First-principles data

* PtSbS [P213, cubic], at 2 gigapascals: HSE06 electronic density of states near the Fermi level (within about 0.4 eV) 0.333 states/eV per atom
* PtMn2Ti [P4/mmm, tetragonal], AFM ↑↓↑↓: MS-PBEl electronic density of states near the Fermi level (within about 0.4 eV) 1.307 states/eV per atom, maximum site-projected spin moment 3.093 μ_B
* AuRhTa12Sb2 [Pmm2, orthorhombic]: r²SCAN+SOC electronic density of states near the Fermi level (within about 0.4 eV) 0.739 states/eV per atom
* SnGaMn [I4/mmm, tetragonal], spin polarization neglected: WC electronic density of states near the Fermi level (within about 0.4 eV) 1.127 states/eV per atom